| Compound | Symmetry | Case | Method | Result |
|---|---|---|---|---|
| Ga4In2TeS3Se2 | Cm, #8 | +1.5% shear strain between [010] and [001] | rev-vdW-DF2 | E(ε) − E(0) 0.166 meV atom⁻¹; shear stress 0.142 GPa |
| InB5AsSb5 | P3m1, #156 | - | r²SCAN | formation energy 0.28 eV per atom |